First-principles data

H-covered AlN(000$\bar{1}$), reaction AlCH3(g) + H* → AlH(CH3)* (insertion in a surface bond) at a surface N atom, H on three of every four top atoms, 1.00 nm² cell by r2SCAN+rVV10 → zero-point vibrational energy (ZPVE) correction to the barrier from the adsorbed state -0.16 eV, zero-point energy correction to the transition-state energy relative to the separated reactants -0.09 eV, vibrational zero-point contribution to the adsorption energy ΔE$_{ads}$ in the pre-reaction complex 0.07 eV, ZPVE correction to the reaction energy from separated reactants to the product 0.00 eV
B1 tantalum monocarbide, nitrogen at an interstitial site ($\mathrm{N_{i}}$), in the most stable geometry along its diffusion pathway by DFT-r2SCAN (remark: not checked against measurements) → algebraically smallest eigenvalue of P$_{ij}$, the elastic dipole tensor (positive if the crystal expands) 20.2 eV, median of the three elastic dipole tensor eigenvalues (positive when the crystal tends to expand) 20.2 eV, largest eigenvalue of the defect force-dipole tensor (positive when the defect expands the lattice) 27.1 eV
hydroxylated monoclinic ZrO2(-111), with 4.5 bridging OH per nm², C atom (in C6H17HfN2O; bonded to 3 H and N; one of 2 alike) of the adsorbed product of the step O-Hf(NEtMe)3* + H2O → O-Hf(NEtMe)2(OH)* + HNEtMe (earlier: Hf(NEtMe)4 binds at O-H and loses NEtMe as HNEtMe), coverage 0.75 per nm² by HSE06 ΔSCF on r2SCAN+rVV10 geometries (remark: its lab check passed, but had no case like this; the product may have lower forms) → BE(C 1s) relative to E$_{vac}$ of the surface prior to adsorption (single-line experimental calibration) 290.43 eV
Ge(111) with one F on each top Ge atom, etch step Cl2(g) → Cl (on its neighbour Ge) + Cl (on the site's own Ge), with the surface's Ge-Ge (the named bond) parted (the first reaction of Cl2 near the Ge-Ge back bond of (*Ge)2GeF2; once the site has reacted with 1 F2), cell area 1.25 nm² by transition-state theory on RPBE//r2SCAN+rVV10 (remark: r2SCAN+rVV10 missed its lab check on barriers; an adsorbed atom starts beneath the surface; another bond may react more easily) → log10 of the rate per vacant site in s⁻¹ for barrier crossing from the gas phase, 1 Torr and 25 °C -14.5, log10 of the rate per vacant site in s⁻¹ for barrier crossing from the gas phase, 1 Torr and 250 °C -7.2, log10 of the rate per vacant site in s⁻¹ for barrier crossing from the gas phase, 1 Torr and 600 °C -3.2
cubic yttria [Ia$\bar{3}$], substitutional antimony on the yttrium site ($\mathrm{Sb_{Y}}$), 6-fold O-coordinated Y site, mean distance 2.28 Å, total magnetic moment 0 μB for q = 0 and 1 μB for q = -1, metastable configuration for q = 0 by DFT-r2SCAN (remark: one charge is never the lowest (negative U); such energies were too low in their lab check) → vertical absorption energy for exciting an electron from the defect at charge -1 to the conduction band 2.64 eV
gaseous Ni(Me-amd)2, name: bis(N,N'-dimethylacetamidinato)nickel by ωB97M-V without VV10//ωB97X-D3(BJ) → dipole moment 0.00 D
amorphous In-Ga-Zn oxide (In:Ga:Zn = 1:4:1), Ga atom (bonded to 5 O; to 4 O without the defect; 3.86 Å from the defect) at an O vacancy holding one H (charge -1; as H on metal; the missing O was bonded to 3 Ga; nearest metals Ga at 1.5 Å, Ga at 2.1 Å, Ga at 2.4 Å, Ga at 3.7 Å and Ga at 3.8 Å) by DFT-r2SCAN (remark: such values missed their lab check; a learned potential made the glass; metals trap two of the electrons, and in HSE06 such forms are almost never as stable as charge +1; the sign means little, as η is near 1) → C_Q (e²qQ/h) of ⁷¹Ga -16.9 MHz, electric field gradient asymmetry parameter 0.92
Dy$_2$O$_3$ (dysprosia) [Ia$\bar{3}$], substitutional chlorine on the oxygen site ($\mathrm{Cl_{O}}$), growth conditions chosen to minimise the dopant's formation energy, chemical potentials of -3.86 eV (Cl) and -6.32 eV (O) referenced to the elements by r2SCAN with HSE06 band edges (remark: the guest's 4f shell is frozen; not checked against measurements) → defect formation energy with E$_F$ halfway between the VBM and CBM -0.09 eV
yttrium-doped GaAs (F-43m) with a dopant concentration of 3.4×10²⁰ atoms/cm³ (1.56% of the gallium replaced), periodically repeated neutral dopants, lattice constants fixed at the undoped r2SCAN values, no SOC by LAK on r2SCAN geometries (remark: not checked against measurements) → M$_{rms}$·V$_{cell}$ for dopant scattering of electrons (q = 0.96 Å⁻¹, states 0.43 eV from E$_c$) 49 eV Å³
beta-gallium(III) oxide [C2/m], magnesium–aluminum defect pair ($\mathrm{Mg_{Ga}}$–$\mathrm{Al_{Ga}}$), charge +1, spin 1, on the Ga site with 6 O at a mean 2.00 Å and the Ga site with 6 O at a mean 2.00 Å, about C1 symmetry, nucleus: O with 1 Ga at 1.93 Å, 1 Al at 2.00 Å and 1 Mg at 2.16 Å, 3.23 Å from the atom with the most spin by DD-PBE0 on HSE06 geometries → isotropic hyperfine interaction with the oxygen-17 nucleus -27.1 MHz, axial component of the ¹⁷O hyperfine tensor, (A∥ − A$_{iso}$)/2 -64.6 MHz, oxygen-17 quadrupole coupling constant (QCC) -14.1 MHz, Voronoi spin population of the atom 0.868 electrons
otherwise clean AlAs(110), reaction H* + H* → H2(g) (recombinative desorption) at two top atoms that face each other across a trough (Al-H and As-H), 1.36 nm² cell by HSE06-D3(BJ)//r2SCAN+rVV10 (remark: not checked against measurements) → reaction energy ΔE with the products at infinite separation -0.12 eV, ΔE to the adsorbed products (before desorption) -0.28 eV, gaseous product desorption energy 0.15 eV
alpha-aluminum oxide [R$\bar{3}$c], substitutional hydrogen on the oxygen site ($\mathrm{H_{O}}$), defect charge -2, 1 unpaired spin, H shifted off its lattice site, akin to an interstitial-vacancy complex, no phonon scattering by electrons or holes, 1E20 defects/cc, single-mode RTA at 300 K by r2SCAN + T-matrix and Boltzmann transport (remark: this method missed its lab check on dopants that give free carriers; the defect's scattering is probably a little low; leaves out scattering by the defect's spin or reorientation) → frequency below which phonons carry 50% of the heat 4.5 THz, cutoff phonon mean free path for 50% accumulation of κ$_{lat}$ 33 nm
amorphous Ru$_{72}$B$_{28}$ with one added Pd atom, inserted into the largest voids, then relaxed, average over sites by PBEsol on r2SCAN geometries (remark: the same calculation in r2SCAN missed its lab check; a learned potential made the glass; single hops understate the barrier to diffusion) → minimum single-hop barrier 1.96 eV
wurtzite gallium(III) nitride, substitutional ruthenium on the gallium site ($\mathrm{Ru_{Ga}}$), charge +2, spin 1/2, about Cs symmetry, nucleus: Ga with 4 N at 1.93 to 2.03 Å, 3.26 Å from the atom with the most spin by DFT-HSE06 → ⁶⁹Ga quadrupole coupling constant 29.0 MHz, asymmetry parameter η 0.06, Voronoi spin population of the atom 0.008 electrons, l = 0 projected spin population in the atom's PAW sphere 0.001 electrons, p-orbital spin population in the atom's PAW sphere 0.008 electrons, d-orbital spin population in the atom's PAW sphere 0.002 electrons
TS for Cl penetration into the Al/Ru-terminated RuAl(110) surface, 1.3 Cl atoms/nm², between the most stable surface site and the most stable site 2.15–4.3 Å below the surface by rev-vdW-DF2 (remark: the saddle leads to a state with a displaced host atom) → max. host atom displacement 2.04 Å, energy penalty for host lattice deformation 4.21 eV
Rh(100) with adsorbed BCl by optB88-vdW//rev-vdW-DF2 (remark: the same calculation in rev-vdW-DF2 missed its lab check) → formation energy referenced to gas-phase BH$_3$, HCl and H$_2$ -3.02 eV
SiO2 on Si(001) (model 3), Si dangling bond (backed by three Si, a model of the Pb1 centre) near the interface, 1.0 Å into the Si from interface 1, total charge 0, reaction: Si-H → H in one of that atom's back bonds by RPBE (remark: one path at one site in one model; the same calculation in HSE06 missed its lab check) → forward reaction barrier 1.80 eV, E$_a$,rev 0.03 eV, ΔE = E$_{final}$ − E$_{initial}$ 1.78 eV
amorphous La2Hf2O7, reaction La-O + NH3 → La-NH2 + H-O of one molecule with one La-O bond, at one 2.43 Å bond picked for a low transition state, with the attacked La bonded to 5 O, and the leaving O to 1 Hf and 2 La at angles of 118° and 129° to the bond, in the product by r2SCAN+rVV10 (remark: a learned potential made the glass; other bonds change too; the attacked bond doesn't fully break) → net Bader charge of the lanthanum atom under attack 2.13 e, net Bader charge on the departing O -1.32 e, Bader charge of the nitrogen from the molecule -1.40 e, Bader charge on the transferred H atom 0.61 e
initially bare Mo(211), after adsorbing 16.5 Br per nm², removal of one surface atom as MoBr4(g), 0.97 nm² cell by r2SCAN+rVV10 (remark: not checked against measurements; a rebuilt layer, which a real surface needn't reach; an upper bound; r2SCAN+rVV10's magnetism here may be an artefact) → removal energy at the easiest site found, with any ligands taken from the surface 1.86 eV
Ta$_4$N$_5$ [I4/m], boron at an interstitial site ($\mathrm{B_{i}}$), most favorable site, B 3-fold coordinated to N, μ_B referenced to B$_2$H$_6$ consumed and H$_2$ formed by RPBE on rescaled r2SCAN geometries (remark: not checked against measurements) → solution energy without ZPE correction 3.10 eV, solution energy including r2SCAN zero-point energy 2.82 eV
GaAl7N8 [Cm], Au on Al's site, an ordered alloy, on the 2a site with 4 N neighbours at a mean 1.90 Å by DFT-r2SCAN → Q$_{Bader}$(Au), q = +2 0.80 e, Q$_{Bader}$(Au), q = +1 0.67 e, Q$_{Bader}$(Au), q = 0 0.52 e, Q$_{Bader}$(Au), q = -1 0.32 e, Q$_{Bader}$(Au), q = -2 0.02 e
dissociation of adsorbed Si$_3$H$_8$ into adsorbed SiH$_3$SiHSiH$_3$ and H on Br-covered, Si-terminated tetragonal WSi$_2$(112) (6.4 Br nm⁻²), A = 1.24 nm² by optB88-vdW//rev-vdW-DF2 (remark: the same calculation in rev-vdW-DF2 missed its lab check on clean surfaces' barriers; the surface itself rearranges; the layer has a lower arrangement that the search missed; the layer rearranges into a higher form than its reference, and a lower one may exist) → activation barrier relative to the adsorbed reactant 1.15 eV
otherwise clean Si(001)-2×1, band of the bend of SiH bonded to two Ge and Si (the higher in wavenumber of 2 such; one mode per cell) at the reacting site after the step SiH2* → SiH* + H* (bridging neighbouring atoms of two dimers in one row (Ge and Ge)), 2.4 nm² cell by r2SCAN+rVV10 (remark: not checked against measurements; the product may have lower forms) → surface-normal component of the infrared intensity per cell 0.0 km/mol
the reaction MoCp2* + H* → Mo(Cp)* + CpH* on Mo/N-terminated β-Mo2N(001) by rev-vdW-DF2 (remark: this method puts whole depositions too far uphill; an adsorbate's ring lies on the surface, and has nearly left its metal) → reaction energy relative to isolated adsorbed species, without coadsorbate interactions -0.05 eV